## F-covered AlN(101̄0) at a coverage of 6.5 F atoms/nm², starting from the clean surface, 0.93 nm^2 surface supercell
r2SCAN+rVV10 results
remark: a rebuilt layer, which a real surface needn't reach
pre-modification mean Bader charge of surface Al that becomes bonded to 1 added F: 2.47 e
mean Bader charge of surface Al bonded to 1 added F, after modification: 2.52 e
avg. Al-N back bond length, surface before modification, intact bonds, surface Al with 1 added F: 1.847 angstrom
avg. Al-N back bond length, modified surface, intact bonds, surface Al with 1 added F: 1.861 angstrom

## rearranged, initially bare monoclinic HfO₂(001) surface at an adsorbed HF coverage of 17.1 nm⁻², 1.05 nm^2 surface supercell
r2SCAN+rVV10 results
remark: a rebuilt layer, which a real surface needn't reach
Bader charge before modification (mean), lifted surface O bonded to 2 added H: -1.27 e
average Bader atomic charge after the modification, for lifted surface O bonded to 2 of the added H: -1.23 e
average length on the unmodified surface of the back bonds to Hf that stay intact, for surface O later lifted and bonded to 2 added H: 1.949 angstrom
mean d(O–Hf) of intact back bonds after modification (lifted surface O bearing 2 added H): 2.300 angstrom

## hydroxylated α-phase Al₂O₃(0001) with 15.3 bridging OH per nm², after replacing 0.7 OH per nm² with Cl, 1.37 nm^2 surface supercell
r2SCAN+rVV10 results
pre-modification mean Bader charge of surface Al that becomes bonded to 1 added Cl: 2.60 e
mean Bader charge of surface Al bonded to 1 added Cl, after modification: 2.58 e
avg. Al-O back bond length, surface before modification, intact bonds, surface Al with 1 added Cl: 1.889 angstrom
avg. Al-O back bond length, modified surface, intact bonds, surface Al with 1 added Cl: 1.876 angstrom